DFT results

compound, symmetry, system, theory, calculated band gap Eg [eV], lab value
triclinic As2Cs8NbS6Ta, P1, -, HSE06+D3, 2.57, -
Sr4Ce4O11(O2), Pm, -, HSE06 hybrid DFT, 4.12, -
cubic Ba2O6TaTl, Fm-3m, -, r2SCAN meta-GGA, 2.92, -
Tl2MgTe2, Ibam, -, r2SCAN+rVV10, 1.54, -
triclinic Cd6F24H16InN4NaRb4, P-1, -, HSE06 hybrid DFT, 5.29, -
tetragonal CsGaGe4Se10, I-4, -, HSE06 hybrid DFT, 2.82, -
orthorhombic BiNb5Pb8Se19, Amm2, without spin polarization, r2SCAN+rVV10, 0.00, -
cubic Ni2O7Sc2, Fd-3m, -, r2SCAN meta-GGA, 1.01, -
monoclinic AsRhSe, P2_1, -, HSE06 hybrid DFT, 1.11, -
monoclinic Mg3OSi, C2/c, -, DD-RSH-CAM, 1.28, -
rhombohedral MoNa2O4, R-3, -, HSE06 hybrid DFT, 6.18, "MoNa2O4 (Fd-3m): optical gap 4.57 eV (absorption edge from [F(R)hv]^2 plot, UV-Vis diffuse reflectance)"
GaSi23, Pm-3n, -, r2SCAN meta-GGA, 0.00, -